Computed values

We ran GGA-PBEsol on HfIrCu (Cmcm) (under biaxial strain of -1.6% in the (010) plane) and found that its lowest optical-branch frequency at the BZ center (negative for an imaginary mode) is 84.71 1/cm.
When HgTa₂O₆ (Imm2) is calculated with MACE-MPA-0 (machine-learned potential), the lowest optical-branch frequency at the BZ center (negative for an imaginary mode) is 33.91 1/cm.
When Sn₂HfSiO₈ (C2/m) is calculated with HSE12s, the calculated minimum direct band gap is 4.671 eV.
When Ti₄Si₃C (Pm3̄m) is calculated with GGA-PBEsol, the electronic DOS in a window of about ±0.4 eV centered on the Fermi energy is 0.322 states/eV per atom, the modulus of rigidity (Hill average) is 49.08 GPa, the isotropic Young's modulus in the Voigt–Reuss–Hill (VRH) scheme is 131.9 GPa, the maximum phonon frequency at Γ (simulation cell) is 472.9 1/cm, the VRH Poisson's ratio is 0.343 and the longitudinal sound speed in the polycrystalline material is 7.065 km s⁻¹.